PET-MAD-S 1.6 (machine-learned potential) predicts that rhombohedral Sn₄Se₃Te (R3̄m, no. 166) (in the unit cell of Pb₄Se₃Te) (remark: without LO-TO splitting) has a highest optical phonon frequency at Γ of 148 cm⁻¹.